At the scalar-relativistic r2SCAN level, an isolated pair of neutral K and Sn atoms (lowest electronic state found, spin-unrestricted) shows a number of spin-up minus spin-down electrons with the atoms 0.25 Å apart of 1, a number of spin-up minus spin-down electrons with the atoms 0.3 Å apart of 1, a number of spin-up minus spin-down electrons with the atoms 0.35 Å apart of 1, a number of spin-up minus spin-down electrons with the atoms 0.4 Å apart of 1, a number of spin-up minus spin-down electrons with the atoms 0.45 Å apart of 1 and a number of spin-up minus spin-down electrons with the atoms 0.5 Å apart of 3. According to B3LYP-D4/C-PCM, the third transition state in the aqueous cleavage of the Ge-H bond of Ge(SiH3)(OH)2-H (a cluster model of SiGe) by F⁻ (3 further explicit waters, etchant at 1 mol/L, associative path; at this point: H transfer) has a Ge–H distance to the leaving group of 3.438 angstrom and a magnitude of the unstable-mode frequency of 1029 cm-1. According to TASK, interstitial H near the interface of HfO2 on In-terminated InP(001) (1.5 Å into the InP from interface 2, the lower cation-terminated (001) face of InP against HfO2, bonded to 1 P at charge +1, bonded to 1 P at charge -1) (remark: one site in one model; a charge may be bound only by the small cell; the same calculation in HSE06 missed its lab check) has a U_eff (q = 0) of -0.38 eV. At the transition-state theory on RPBE-D3(0) on r2SCAN+rVV10 geometries level, one Ne atom on free-standing monolayer h-BN with a divacancy (remark: not checked against measurements; bonds of the sheet break open; rough, by a factor of ten or more; no tunnelling) shows a decadic logarithm of the sheet penetration rate (s⁻¹ per opening, from free gas at 1 bar, 25 °C) of -51.7 and a decadic logarithm of the sheet penetration rate (s⁻¹ per opening, from free gas at 1 bar, 400 °C) of -19.3.